Simulation summary

1. amorphous In-Ga-Zn oxide (In:Ga:Zn = 3:1:1), Zn atom (neighbours O at 1.89, 1.93, 2.05 and 2.19 Å; nearest metal In at 3.12 Å; 2.07 Å from the defect) at an O vacancy (charge +2; the missing O was bonded to 2 In, 1 Ga and 1 Zn; nearest metals Zn at 2.1 Å, In at 2.4 Å, Ga at 2.5 Å, In at 2.7 Å and Zn at 3.3 Å): DFT-r2SCAN (remark: such values missed their lab check; a learned potential made the glass; includes a lasting rearrangement of the glass; the sign means little, as η is near 1) ⁶⁷Zn quadrupolar coupling constant C_Q 40.6 MHz, EFG tensor asymmetry 0.86
2. arsenic on the indium site near the Al2O3/InAs(001) interface (In-terminated InAs), 6.8 Å into the InAs from interface 1, the upper cation-terminated (001) face of InAs against Al2O3, at a site bonded to 4 As, Fermi level at the VBM of InAs, against grey As and tetragonal In: DFT-r2SCAN (remark: one site in one model; not checked against measurements) formation energy for a defect charge of +2 1.47 eV, formation energy for a defect charge of +1 1.71 eV, formation energy for a defect charge of 0 2.02 eV
3. reaction H2* + Br* → HBr* + H* on Si-terminated C49-TiSi2(021) (axes a < c < b): harmonic transition-state theory on optB88-vdW//rev-vdW-DF2 (remark: the same calculation in rev-vdW-DF2 missed its lab check on barriers) 200 °C forward rate constant per site at unit coverages, log10(k/s⁻¹) -5.3, 300 °C forward rate constant per site at unit coverages, log10(k/s⁻¹) -2.8, 400 °C forward rate constant per site at unit coverages, log10(k/s⁻¹) -1.0, log10 of the reverse rate coefficient in s⁻¹ per surface site at 300 °C, for unit coverages of the reacting species 8.6
4. amorphous InGaZnO4 with 6.9 OH per nm², C atom (in a molecule with no bond to the surface; bonded to 3 H and N; one of 2 alike) of intact adsorbed SiMe3(NMe2), coverage 0.86 per nm²: HSE06 ΔSCF on r2SCAN+rVV10 geometries (remark: its lab check passed, but had no case like this; one small patch, and a learned potential made the glass; the surface is metastable, as it has a lower form) E_B(C 1s) (adsorbate-free surface E_vac = 0, calibrated to one experimental line) 290.59 eV
5. polar orthorhombic (Pca21) HfO2 with Al on 3.12% of the cation sites and V on 3.12% of the cation sites, no applied stress, random alloy modelled by one Hf30AlVO64 SQS, single-domain, axis convention: 1 the longest axis, 3 parallel to P on the fluorite-referenced branch: DFT-r2SCAN (remark: not checked against measurements) d33 -1.8 pm/V, d31 -9.2 pm/V, d32 -1.0 pm/V, d15 -9.1 pm/V, d24 9.3 pm/V, d33,f with in-plane substrate clamping, along c -4.02 pm/V
6. amorphous In-Ga-Zn oxide (In:Ga:Zn = 4:2:3), O atom (bonded to 1 In and 2 Ga; to 1 In, 2 Ga and 1 Zn without the defect; 3.47 Å from the defect) at interstitial H (charge -1; as H on metal; nearest metals In at 1.8 Å, In at 2.0 Å, Ga at 2.8 Å, Zn at 3.3 Å and Zn at 3.4 Å): DFT-r2SCAN (remark: not checked against measurements; a learned potential made the glass; usually not the lowest form at this charge; includes a lasting rearrangement of the glass; without the cell's charged background, about 0.2 eV higher per unit of positive charge; with the core hole its sign may differ) ΔE_B(O 1s, initial state) with respect to the pristine-film O average -0.06 eV, change in the atom's initial-state O 1s binding energy on introducing the defect -0.07 eV
7. 2×1 H/Si(001) surface with one P atom dimerized with the first atom, reaction H* + H* → H2(g) (recombinative desorption) at neighbouring atoms of two dimers in one row (Si-H and Si-H), hydrogen-free phosphorus atom, 2.36 nm² lateral cell: r2SCAN+rVV10 (remark: this method missed its lab check on barriers) energy barrier 2.34 eV, backward barrier from the adsorbed products 0.06 eV, overall kinetic barrier for reaction and desorption (largest cumulative climb between any state and a later one) 2.34 eV
8. Al2O3 on In3GaZn2O8 (both amorphous), Zn atom (bonded to 3 O at 1.88 to 2.21 Å and 1 N at 1.98 Å; bonded to the added N; 0.2 Å into the amorphous In3GaZn2O8 from the interface) at an O vacancy with added NH (charge 0; 1.1 Å into the amorphous In3GaZn2O8 from the interface) in a stack: HSE06 ΔSCF (remark: atoms' shifts narrowly missed their lab check; one small model of the interface) defect-induced shift in the Zn 2p binding energy of the same atom -0.33 eV
9. breaking of the silicon–silicon bond in Si(SiH3)(OH)2-SiH3 (a molecular model of silicon) by the F⁻ anion with the NH4⁺ cation in water, associative reaction path, 1 M etchant as a preformed complex, 3 added explicit waters: ωB97M-V/C-PCM//B3LYP-D4 (remark: this method missed its lab check) relative free energy of the product complex (PC) at 25 °C, with the sum of the isolated reactants set to zero -94.0 kJ/mol
10. α-AlF3(11-20), reaction Al* + F* + Sn(acac)2(g) → Al(acac)* + SnF(acac)(g) at a top Al atom (originally bonded to 5 F), 1.39 nm² cell: RPBE//r2SCAN+rVV10 (remark: not checked against measurements) reaction energy of the ligand's uptake -1.19 eV
11. gas-phase dissociation MoMeCl3 → MoMeCl2 + Cl: CCSD(T)//ωB97X-D3(BJ) (remark: not checked against measurements) D_0 3.72 eV
12. the gas-phase dissociative electron attachment e⁻ + BMe2(OSiMe3) → BMe(OSiMe3)⁻ (rearranged) + CH3: B2GP-PLYP-D3(BJ)//ωB97X-D3(BJ) (remark: not checked against measurements) thermodynamic energy threshold E_thr at 0 K 3.06 eV
13. NF3 on β-Si3N4(0001) with surface coverages of 6.0 OH/nm² and 6.0 NH/nm², molecular adsorption, coverage 0.67 nm⁻²: r2SCAN+rVV10 (remark: the surface is metastable, as it has a lower form) deformation energy of the surface 0.00 eV, adsorbate strain energy (distortion/interaction analysis) 0.00 eV, ΔE_int of the deformed adsorbate and slab -0.30 eV, nonlocal vdW term of the adsorption energy -0.18 eV, ΔZPE of adsorption 0.02 eV, highest adsorbate harmonic frequency 1049 cm^-1
14. (Gd,Ga):ZrO2, tetragonal P42/nmc, 6.25% Gd plus 6.25% Ga cation-site substitution with compensating vacancies on 3.12% of O sites, stress-free, Zr28Gd2Ga2O62 SQS supercell, one configuration: r2SCAN+rVV10 (remark: this method missed its lab check) energy relative to the polar o-phase (Pca2_1) -35.1 meV per formula unit
15. gaseous AlCl3(NHMe2), name: trichloro(dimethylamine)aluminium: B2GP-PLYP-D3(BJ)//ωB97X-D3(BJ) (remark: not checked against measurements; the ion is at best metastable) VDE (anion) 1.52 eV
16. α-Al2O3 (R-3c, no. 167), Sr at the Al position (Sr_Al), defect charge -1, with off-site relaxation of Sr, no phonon scattering by electrons or holes, mean over crystal directions: r2SCAN + T-matrix and Boltzmann transport (remark: this method missed its lab check on dopants that give free carriers; the defect's scattering is probably a little low) critical defect concentration for a 10% drop in κ_L at 300 K 1.9e+19 cm^-3, critical defect concentration for a 50% drop in κ_L at 300 K 3.4e+20 cm^-3
17. Al(CH3)3 on the Al/Ni-terminated (110) facet of NiAl after preadsorption of 1.8 Cp rings per nm², 1.64 nm² of surface per periodic cell: r2SCAN+rVV10//rev-vdW-DF2 (remark: the same calculation in rev-vdW-DF2 missed its lab check on clean surfaces) E_ad (negative = bound) -0.83 eV
18. α-cristobalite SiO2(101) with 4.9 Q³ silanols/nm², C atom (in C6H19GaHfN3O2; bonded to 3 H and N; one of 6 alike) of the adsorbed product of the step Ga-O-H* + Hf(NMe2)4 → Ga-O-Hf(NMe2)3* + HNMe2 (earlier: GaMe3 binds at O-H and loses Me as CH4, then H2O replaces the grafted group's Me with OH, releasing CH4 (twice)), surface coverage 0.61 nm⁻²: PBEsol ΔSCF on r2SCAN+rVV10 geometries (remark: not checked against measurements; the product may have lower forms) C 1s core-level shift with respect to C bound to 3 H and N in gas-phase Hf(NMe2)4 0.18 eV
19. intermetallic RuAl (Pm-3m, no. 221), stretched along [100] with all other stress components relaxed to a constant 4 GPa hydrostatic pressure, stress and strain in excess of their hydrostatic values: DFT-r2SCAN interatomic distance for the most elongated Ru–Ru neighbor pair under 12.5% tensile strain 3.334 angstrom, interatomic distance for the most elongated Ru–Ru neighbor pair under 15% tensile strain 3.408 angstrom, interatomic distance for the most elongated Ru–Ru neighbor pair under 16.4% tensile strain 3.449 angstrom, interatomic distance for the most elongated Ru–Ru neighbor pair under 17.5% tensile strain 3.482 angstrom, interatomic distance for the most elongated Ru–Ru neighbor pair under 18.1% tensile strain 3.501 angstrom, interatomic distance for the most elongated Ru–Ru neighbor pair under 18.8% tensile strain 3.519 angstrom
20. WC-type TaN, migration of the Ti_Ta–V_Ta pair, path: the lowest for long-range travel within one plane: RPBE (remark: not checked against measurements) lowest eigenvalue of the saddle-point elastic dipole tensor relative to the orientation-averaged ground state (positive for lattice expansion) 0.1 eV, ΔP_2 (ΔP_1 ≤ ΔP_2 ≤ ΔP_3), principal values of the saddle-point elastic dipole minus the orientation-averaged ground-state dipole, positive = expansive 2.0 eV, ΔP_max, largest principal elastic dipole of the transition state after subtracting the orientation-averaged ground-state dipole (positive for dilatation of the crystal) 16.1 eV
21. tetragonal (P42/nmc) ZrO2 with Gd on 12.5% of the cation sites and Ta on 12.5% of the cation sites, stress-free, one quasi-random Zr24Gd4Ta4O64 cell: DFT (LDA) (remark: the same calculation in r2SCAN+rVV10 missed its lab check) energy relative to the polar o-phase (Pca2_1) -26.4 meV per formula unit
22. fcc Cu(111) / Si-terminated fluorite CoSi2(111) junction, bottom-up sequence, lattice matching 7:3 (surface cells), largest strain 1.4%, in-plane rotation of close-packed rows 11° per successive crystal: DFT-r2SCAN (remark: an idealized interface) interlayer spacing between the lower Cu and the upper CoSi2 1.95 angstrom, nearest-neighbour Cu–Si distance from the lower Cu to the upper CoSi2 2.27 angstrom, nearest-neighbour Cu–Co distance from the lower Cu to the upper CoSi2 2.53 angstrom
23. gas-phase DEA reaction MoOFCl + e⁻ → MoOF⁻ + Cl: CCSD(T)//ωB97X-D3(BJ) (remark: not checked against measurements; some of this molecule's thresholds have a large triples correction) thermodynamic energy threshold E_thr at 0 K 2.92 eV
24. gas-phase reaction Fe(CO)4(py) → Fe(CO)4 + pyridine, py: pyridine: a collision-limit estimate on r2SCAN-D4//PBE0-D3(BJ) (remark: not checked against measurements; a ground state's spin is unsure) log10 of an upper bound on the high-pressure rate constant in s⁻¹ at 200 °C 5.7, log10 of an upper bound on the high-pressure rate constant in s⁻¹ at 300 °C 8.1, log10 of an upper bound on the high-pressure rate constant in s⁻¹ at 400 °C 9.9
25. beta-Ga2O3 (C2/m), Al on Ga's site next to a vacancy of Ga, charge -1, spin 1, on the Ga site with 4 O at a mean 1.84 Å and the Ga site with 4 O at a mean 1.84 Å, about C2h symmetry, nucleus: O with 4 Ga at 1.88 to 2.10 Å, 2.73 Å from the atom with the most spin, mean of 4 alike: r2SCAN on HSE06 geometries (remark: in a test radical the isotropic part was over 25% off the all-electron value) a_iso(¹⁷O) -2.77 MHz, ¹⁷O axial hyperfine parameter b with A∥ = a + 2b -2.98 MHz
26. wurtzite AlN (P63mc), Ge on N's site, net spin 2 μB at charge +1 and 1 μB at charge 0: HISS (remark: the carrier changes its orbital on the way; such barriers missed their lab check, and real ones can be far lower) Marcus-theory energy barrier to hole capture, initial charge 0 1.08 eV
27. H–Si(100)(2×1) with one Si–H bond per dimer atom, cell's unreacted Si-H bonds (4, held in place) around the step Si-H* + RuCp2 → Si-Ru(C5H5)* + CpH, cell covering 1.2 square nanometres: PBEsol Born charges (remark: not checked against measurements; rough, from few k-points) combined infrared band strength of their stretches prior to the step, for polarisation normal to the surface 54 km/mol
28. reaction 7/3 Al(CH3)3(g) + TiF4(g) → TiAl(s) + 4/3 AlF3(g) + 7/2 C2H6(g): ωB97M-V with measured sublimation enthalpies and rev-vdW-DF2's formation energy of the solid (remark: this method missed its lab check) 298 K reaction enthalpy -2.55 eV
29. the reaction BH3* → BH2* + H* on Mo(110) precovered with 10.7 O per nm², 1.12 nm² cell: harmonic transition-state theory on RPBE//rev-vdW-DF2 (remark: the layer rearranges into a higher form than its reference, and a lower one may exist; the layer rearranges into a lower form than its reference; the layer has a lower arrangement that the search missed; the barrier may be far too high, as the path may not begin at the reactant's lowest pose; the barrier may be too low, as DFT didn't follow the whole path) log10 of the reverse rate coefficient in s⁻¹ per surface site at 300 °C, for unit coverages of the reacting species 1.9
30. Se-site N2 substitutional in a freestanding trigonal-prismatic (2H) WSe2 monolayer: DFT-HSE06 (remark: the same atoms are lower as another defect; a lower bound, as the guest's own compounds aren't counted; not checked against measurements) energy of formation when neutral, tungsten-rich, taking nitrogen from N2 gas 2.62 eV, energy of formation when neutral, selenium-rich, taking nitrogen from N2 gas 3.59 eV
31. a-GaZnO (Ga:Zn = 5:1), O atom (bonded to 2 Ga and 1 Zn; 2.85 Å from the defect) at interstitial H (charge -1; as a hydroxyl; nearest metals Ga at 2.6 Å, Zn at 2.7 Å, Ga at 3.1 Å, Ga at 3.2 Å and Ga at 3.3 Å): DFT-r2SCAN (remark: not checked against measurements; a learned potential made the glass; metals trap two of the electrons, and in HSE06 such forms are almost never as stable as charge +1; includes a lasting rearrangement of the glass; without the cell's charged background, about 0.2 eV higher per unit of positive charge; with the core hole its sign may differ) ΔE_B(O 1s, initial state) with respect to the pristine-film O average -0.20 eV, change in the atom's initial-state O 1s binding energy on introducing the defect 0.22 eV
32. perovskite BaTiO3 with 1 Ti for Ba and 1 Ba vacancy in 8 formula units, lowest arrangement found, stress-free, space group Pm, pseudocubic axes a ≤ b ≤ c: DFT (LDA) (remark: not checked against measurements) cell length a 3.836 angstrom, b 3.847 angstrom, c-axis lattice constant 4.185 angstrom, V_cell/Z 61.74 Å^3, average cation–anion–cation bond angle between linked octahedra 163.2 °, max(abs(α − 90°), abs(β − 90°), abs(γ − 90°)) 1.5 °